| formula | space group | method | SC transition temperature (mu star = 0.10) [K] | SC transition temperature (mu star = 0.16) [K] |
|---|---|---|---|---|
| YPdZn | Pnma | r2SCAN | 0.36 | 0.00 |